First-principles data

InGaZnO₄ in P2/m, F interstitial next to a F interstitial, ordered cations, spin moment of 1 μB in the -1 charge state and 0 μB in the -2 charge state, with the -2 state in a metastable geometry | DFT-r2SCAN (remark: one charge is never the lowest (negative U); such values missed their lab check) | E_rel (q = -1, from the q = -2 geometry) 0.67 eV | Huang–Rhys factor on the q = -1 potential energy surface, starting from the q = -2 structure 19 | ħΩ (charge -1, -1/-2 configuration coordinate) 27 meV | E_rel (q = -2, from the q = -1 geometry) 0.89 eV | Huang–Rhys factor on the q = -2 potential energy surface, starting from the q = -1 structure 24 | ħΩ (charge -2, -1/-2 configuration coordinate) 31 meV
alpha-quartz SiO₂ in P3₂21, S substituting for O next to F substituting for O, total magnetic moment 1 μB for q = 0 and 0 μB for q = -1, metastable configuration at q = 0 | DFT-r2SCAN (remark: it has rearranged away from the named sites; one charge is never the lowest (negative U); such values missed their lab check) | E_rel (q = 0, from the q = -1 geometry) 1.75 eV | E_rel (q = -1, from the q = 0 geometry) 3.23 eV
AlN, Cl substituting for N, total magnetic moment 0 μB for q = +2 and 1 μB for q = +1 | DD-r2SCAN (remark: such values missed their lab check) | E_rel (q = +2, from the q = +1 geometry) 1.48 eV | Huang–Rhys factor on the q = +2 potential energy surface, starting from the q = +1 structure 25 | ħΩ (charge +2, +2/+1 configuration coordinate) 54 meV | ħΩ (charge +1, +2/+1 configuration coordinate) 58 meV | free-to-bound emission linewidth at 0 K (hole capture in charge state +1) 0.70 eV
ordered Hf₀.₅Zr₀.₅O₂ in Pc, H interstitial next to F substituting for O, at an O site coordinated by 1 Hf and 2 Zr (mean distance 2.11 Å), magnetic moment 1 μB in charge state -1 and 0 μB in charge state -2 | DFT-HSE06 (remark: one charge is never the lowest (negative U); from an extrapolated curve; such values missed their lab check) | E_rel (q = -2, from the q = -1 geometry) 2.15 eV
Ge, In substitutional next to an In substitutional, total magnetic moment 1 μB for q = -1 and 0 μB for q = -2 | HISS (remark: the pair isn't bound at some charges; such values missed their lab check) | E_rel (q = -1, from the q = -2 geometry) 0.17 eV | Huang–Rhys factor on the q = -1 potential energy surface, starting from the q = -2 structure 11 | ħΩ (charge -1, -1/-2 configuration coordinate) 16 meV | E_rel (q = -2, from the q = -1 geometry) 0.18 eV | Huang–Rhys factor on the q = -2 potential energy surface, starting from the q = -1 structure 10 | ħΩ (charge -2, -1/-2 configuration coordinate) 18 meV
zinc-blende Ge₀.₅Si₀.₅, La substituting for Si | r2SCAN with HSE06 band edges (remark: not converged with the cell's size; a charge may not be stable; unreliable, as a larger cell changes the relaxation energy greatly; this method missed its lab check on levels) | relaxation energy for hole capture in charge state -1 0.25 eV
monoclinic HfO₂, H interstitial next to S substituting for O, at the O site with 3 Hf neighbors (average distance 2.08 Å), spin moment 1 μB in the +2 charge state and 0 μB in the +1 charge state | DFT-HSE06 (remark: it has rearranged away from the named sites; one charge is never the lowest (negative U); such values missed their lab check) | E_rel (q = +2, from the q = +1 geometry) 1.10 eV | Huang–Rhys factor on the q = +2 potential energy surface, starting from the q = +1 structure 31 | ħΩ (charge +2, +2/+1 configuration coordinate) 30 meV | E_rel (q = +1, from the q = +2 geometry) 1.45 eV | Huang–Rhys factor on the q = +1 potential energy surface, starting from the q = +2 structure 38 | ħΩ (charge +1, +2/+1 configuration coordinate) 34 meV
GaN, Ga vacancy next to Ca substituting for Ga, total magnetic moment 1 μB for q = -1 and 2 μB for q = -2, metastable configuration at q = -2 | DD-r2SCAN (remark: one charge is never the lowest (negative U); the pair isn't bound at some charges; from an extrapolated curve; such values missed their lab check) | E_rel (q = -2, from the q = -1 geometry) 1.06 eV | Huang–Rhys factor on the q = -2 potential energy surface, starting from the q = -1 structure 34
GaSb, Sb vacancy, total magnetic moment 0 μB for q = +1 and 1 μB for q = 0 | DD-r2SCAN (remark: one charge is never the lowest (negative U); such values missed their lab check) | E_rel (q = +1, from the q = 0 geometry) 0.36 eV | E_rel (q = 0, from the q = +1 geometry) 0.31 eV
bixbyite In₂O₃, Te substituting for O, total magnetic moment 1 μB for q = +3 and 0 μB for q = +2, metastable configuration at q = +2 | DFT-r2SCAN (remark: it has rearranged away from the named sites; one charge is never the lowest (negative U); from an extrapolated curve; such values missed their lab check) | E_rel (q = +2, from the q = +3 geometry) 0.72 eV | Huang–Rhys factor on the q = +2 potential energy surface, starting from the q = +3 structure 32
Si, F interstitial next to a Sb substitutional, total magnetic moment 0 μB for q = +2 and 1 μB for q = +1 | DD-r2SCAN (remark: one charge is never the lowest (negative U); the pair isn't bound at some charges; from an extrapolated curve; such values missed their lab check) | E_rel (q = +1, from the q = +2 geometry) 0.09 eV | Huang–Rhys factor on the q = +1 potential energy surface, starting from the q = +2 structure 5.8
GaAs, Rh substituting for Ga, total magnetic moment 1 μB for q = +1 and 2 μB for q = 0 | HISS (remark: the spin is unsure; such values missed their lab check) | E_rel (q = +1, from the q = 0 geometry) 0.16 eV | Huang–Rhys factor on the q = +1 potential energy surface, starting from the q = 0 structure 11 | ħΩ (charge +1, +1/0 configuration coordinate) 14 meV | E_rel (q = 0, from the q = +1 geometry) 0.17 eV | Huang–Rhys factor on the q = 0 potential energy surface, starting from the q = +1 structure 11 | ħΩ (charge 0, +1/0 configuration coordinate) 15 meV
wurtzite ZnO in P63mc, Bi on Zn's site, net spin 1 μB at charge +2 and 0 μB at charge +1 | DD-r2SCAN (remark: such values missed their lab check) | E_rel (q = +2, from the q = +1 geometry) 0.70 eV | Huang–Rhys factor on the q = +2 potential energy surface, starting from the q = +1 structure 15 | ħΩ (charge +2, +2/+1 configuration coordinate) 40 meV | E_rel (q = +1, from the q = +2 geometry) 0.76 eV | Huang–Rhys factor on the q = +1 potential energy surface, starting from the q = +2 structure 16 | ħΩ (charge +1, +2/+1 configuration coordinate) 41 meV
tetragonal SrTiO₃ in I4/mcm, Ir substituting for Ti, total magnetic moment 1 μB for q = 0 and 0 μB for q = -1 | HISS (remark: depends on the cell's size; may include a distortion of the host itself; such values missed their lab check) | E_rel (q = 0, from the q = -1 geometry) 0.91 eV | Huang–Rhys factor on the q = 0 potential energy surface, starting from the q = -1 structure 19 | ħΩ (charge 0, 0/-1 configuration coordinate) 37 meV | E_rel (q = -1, from the q = 0 geometry) 0.90 eV | Huang–Rhys factor on the q = -1 potential energy surface, starting from the q = 0 structure 18 | ħΩ (charge -1, 0/-1 configuration coordinate) 39 meV
CdTe, As substituting for Te, total magnetic moment 1 μB for q = 0 and 0 μB for q = -1 | HISS (remark: one charge is never the lowest (negative U); from an extrapolated curve; such values missed their lab check) | E_rel (q = 0, from the q = -1 geometry) 0.29 eV | Huang–Rhys factor on the q = 0 potential energy surface, starting from the q = -1 structure 32
rhombohedral perovskite LaAlO₃, Bi substituting for Al, total magnetic moment 0 μB for q = +2 and 1 μB for q = +1 | DD-r2SCAN (remark: one charge is never the lowest (negative U); such values missed their lab check) | E_rel (q = +2, from the q = +1 geometry) 1.36 eV | Huang–Rhys factor on the q = +2 potential energy surface, starting from the q = +1 structure 20 | ħΩ (charge +2, +2/+1 configuration coordinate) 64 meV | E_rel (q = +1, from the q = +2 geometry) 1.50 eV | Huang–Rhys factor on the q = +1 potential energy surface, starting from the q = +2 structure 23 | ħΩ (charge +1, +2/+1 configuration coordinate) 63 meV